wurtzite Si0.5Ge0.5, (11-20) surface plane, 7.8 Å film with H-terminated surfaces
functional: PBEsol
centre-to-centre vertical distance between the film's highest and lowest atoms other than hydrogen: 5.821 Å
smallest separation between two non-hydrogen atoms: 2.388 Å